Calculated properties

## FeZrSi in P4/nmm
hybrid DFT (HSE06) results
theoretical band gap: 0.00 eV

## strontium molybdate(IV) in Imma, ε_biax = +1.6% in the (001) plane, all other strains zero
PBEsol+DMFT results
theoretical band gap: 0.00 eV

## BiScBa2N6 in P4/mmm, uniaxial [110] strain of +2.4%
HISS results
theoretical band gap: 0.00 eV

## Tl2MnGeTe4 in I-42m
DFT (r2SCAN) results
theoretical band gap: 0.74 eV

## Li3ClI2 in Imm2
hybrid DFT (HSE06) results
theoretical band gap: 5.16 eV

## ZnBa3Se4 in R-3c, uniaxial [0001] strain of -0.8%
DFT (PBEsol) results
theoretical band gap: 1.63 eV

## C4H4N8O2 in P21/c
HSE06+D3 results
theoretical band gap: 3.48 eV

## Sn3V2S2Se8 in P3m1, same cell size and shape as Ta2Sn3S2Se8
rev-vdW-DF2 results
theoretical band gap: 0.00 eV